First-principles data

Q: What does HSE06 on r2SCAN geometries give for an O atom (bonded to 2 In and 2 Zn; 3.68 Å from the defect) at an O vacancy (charge 0; the missing O was bonded to 1 In, 1 Ga and 1 Zn; nearest metals In at 1.4 Å, Ga at 1.4 Å, Zn at 2.6 Å, Zn at 3.4 Å and Zn at 3.5 Å) in amorphous InGaZnO4 of low density (5.24 g/cm³) (remark: such values missed their lab check; a learned potential made the glass)?
A: The C_Q(¹⁷O) is 2.01 MHz.

Q: What does HSE06 give for Ni on Al's site in zinc-blende AlP in F-43m (remark: this method missed its lab check on levels)?
A: The FWHM at 300 K of the luminescence from electron capture by a centre of charge 0 is 0.29 eV.

Q: What does ωB97M-V//ωB97X-D3(BJ) give for dissociative ionization of gaseous MoF5(NCO) into MoF4(NCO) + F⁺ + 2 e⁻ by electron impact (remark: not checked against measurements)?
A: The 0 K thermochemical limit for the reaction is 20.80 eV.

Q: What does rev-vdW-DF2//r2SCAN+rVV10 give for atomic O on H/Ge(100)-(2×1) with a single H bonded to every dimer atom (coverage of 0.78 × 10¹⁴ cm⁻²) (remark: not checked against measurements; at best metastable, as a reacted form is lower in r2SCAN+rVV10; a bond of the surface opens)?
A: The binding energy to the surface (negative if bound) is -5.46 eV and the adsorption energy per half O2 molecule consumed, free O2 as reference is -2.38 eV.